| Crystal | Symmetry | Case | Method | Result |
|---|---|---|---|---|
| tetragonal FeRbCl3 | I4/mcm, no. 140 | - | r²SCAN | V/N 24 Å³/atom |
| tetragonal In5AgPo8 | P-4, no. 81 | - | r2SCAN+rVV10 | V/N 37 Å³/atom |
| Rb5InPb8 | R-3m | - | HSE | theoretical direct band gap 0.36 eV |
| Y3SiTe6 | P2/m | - | r2SCAN+rVV10 | V/N 34 Å³/atom |
| tetragonal PdTi5Sb2 | P-4m2, no. 115 | - | r²SCAN | density 7.08 g/cm3; energy relative to competing phases 50 meV/atom; E_coh 4.57 eV/atom; Fermi-level density of states 0.53 per eV per atom |
| rhombohedral HgNa4P2 | R-3m, no. 166 | - | HSE | theoretical direct band gap 1.82 eV; theoretical E_g^SOC 1.54 eV |
| tetragonal Pt2Mg4As | P4/mmm, no. 123 | non-spin-polarized | r²SCAN | theoretical E_gap 0.0 eV |
| L12 In3Y | - | non-spin-polarized | r²SCAN | B_0 61 GPa |